{"formula": "lisiguangite (BiCuPtS3)", "xc": "r2SCAN meta-GGA", "maximum longitudinal piezoelectric modulus e [C/m²]": 0.00, "largest longitudinal piezoelectric charge coefficient [pC/N]": 0.9, "max. piezo charge constant d (shear mode) [pC/N]": 9.3, "absolute hydrostatic piezoelectric constant d_h [pC/N]": 0.0, "highest longitudinal piezoelectric coefficient g [mV m/N]": 3.8, "maximum thickness-mode electromechanical coupling coefficient k_t² [%]": 0.0}
{"formula": "orthorhombic MgHgS2", "sg": "#26", "xc": "r2SCAN meta-GGA", "effective LO phonon energy ħω_LO [meV]": 28}
{"formula": "half-Heusler YPdSb", "sg": "F-43m", "case": "at 600 K", "xc": "r2SCAN meta-GGA", "100 × F_cubic/F_harmonic at classical thermal displacements": 23, "percentage share of four-phonon interactions in the scattering of heat-conducting phonons": 15, "percentage of κ_lat carried by phonon coherences": 2}
{"formula": "triclinic K2Mg(H2P2O7)2·2H2O", "sg": "#2", "xc": "r2SCAN meta-GGA", "remark": "without LO-TO splitting", "maximum zone-center phonon frequency (no LO-TO splitting) [cm^-1]": 3445}
{"formula": "GaTaO4", "sg": "Cmmm", "case": "at 600 K", "xc": "r2SCAN meta-GGA", "median heat-carrier speed in the least thermally conductive direction [km s⁻¹]": 2.4, "median relaxation time of heat-carrying phonons along the lowest-κ direction [ps]": 2.1}
{"formula": "monoclinic CsSbS2", "sg": "#14", "xc": "r2SCAN and r2SCAN+rVV10", "wavenumber of the highest-lying longitudinal polar phonon [cm^-1]": 374}
{"formula": "trigonal LiPdAlF6", "sg": "#163", "xc": "r2SCAN and HSE06", "high-frequency relative permittivity": 2.34, "ionic dielectric constant ε_ion": 3.35, "real part of the refractive index": 1.53, "birefringence δ": 0.010, "reflectance in the transparent region below the gap": 0.044, "electronic polarizability [Å³ per formula unit]": 7.22}
{"formula": "mohite (Cu2SnS3)", "xc": "r2SCAN + spin-orbit coupling", "remark": "The undoped crystal's own electrons and holes change the coefficient by 10 μV/K or more up to 10¹⁹ per cm³ at 300 K, up to 10²⁰ at 600 K and up to 10²⁰ at 900 K, and the second set's often at heavier doping and lower temperature too. Those values, of which some even have their sign reversed, hang on the gap, and on giving electrons and holes the same relaxation time. r2SCAN usually makes a gap too narrow. HSE06 gives these bands a gap of 0.57 eV", "conductivity-to-relaxation-time ratio (undoped, most conductive direction, 300 K) [×10¹⁸ per Ω m s]": 1.4, "conductivity-to-relaxation-time ratio (undoped, most conductive direction, 600 K) [×10¹⁸ per Ω m s]": 3.2, "conductivity-to-relaxation-time ratio (undoped, most conductive direction, 900 K) [×10¹⁸ per Ω m s]": 5.9, "undoped electrical conductivity normalised by relaxation time τ (second principal axis, 300 K) [×10¹⁸ per Ω m s]": 0.72, "undoped electrical conductivity normalised by relaxation time τ (second principal axis, 600 K) [×10¹⁸ per Ω m s]": 2.1, "undoped electrical conductivity normalised by relaxation time τ (second principal axis, 900 K) [×10¹⁸ per Ω m s]": 3.8}
{"formula": "LiNbO3-type PbZnO3", "sg": "#161", "xc": "r2SCAN + spin-orbit coupling", "remark": "The undoped crystal's own electrons and holes change the coefficient by 10 μV/K or more up to 10¹⁹ per cm³ at 300 K, up to 10²⁰ at 600 K and up to 10²¹ at 900 K, and the second set's often at heavier doping and lower temperature too. Those values, of which some even have their sign reversed, hang on the gap, and on giving electrons and holes the same relaxation time. r2SCAN usually makes a gap too narrow. HSE06 gives these bands a gap of 1.19 eV", "S_undoped(300 K) with DOS scattering [μV K⁻¹]": -325, "S_undoped(600 K) with DOS scattering [μV K⁻¹]": -150, "S_undoped(900 K) with DOS scattering [μV K⁻¹]": -103}
{"formula": "GaNbO4", "sg": "Pnc2", "case": "electrons", "xc": "HSE06 + spin-orbit coupling", "peak thermoelectric power factor per relaxation time at 300 K [×10¹⁰ W/(m K² s)]": 27, "peak thermoelectric power factor per relaxation time at 600 K [×10¹⁰ W/(m K² s)]": 33, "peak thermoelectric power factor per relaxation time at 900 K [×10¹⁰ W/(m K² s)]": 31}
{"formula": "monoclinic AgPS2", "sg": "#15", "xc": "r2SCAN meta-GGA", "remark": "without LO-TO splitting", "maximum zone-center phonon frequency (no LO-TO splitting) [cm^-1]": 486}
{"formula": "monoclinic NaCaSiO3(OH)", "sg": "#4", "case": "negative charge carriers (e⁻)", "xc": "HSE06 + spin-orbit coupling", "Seebeck coefficient α for a doping density of 1e+18/cm³ at 900 K [μV K⁻¹]": -539, "Seebeck coefficient α for a doping density of 1e+19/cm³ at 900 K [μV K⁻¹]": -342, "Seebeck coefficient α for a doping density of 1e+20/cm³ at 900 K [μV K⁻¹]": -160}